DFT results

RPBE on rescaled r²SCAN geometries predicts that F at a vacancy trap on the Si sublattice of RuSi (space group #221) (remark: not checked against measurements) has a base-10 logarithm of the number of vacancies per host atom needed to bind half of the fluorine atoms at 100 °C of -38.0, a base-10 logarithm of the number of vacancies per host atom needed to bind half of the fluorine atoms at 400 °C of -21.2 and a base-10 logarithm of the number of vacancies per host atom needed to bind half of the fluorine atoms at 800 °C of -13.5.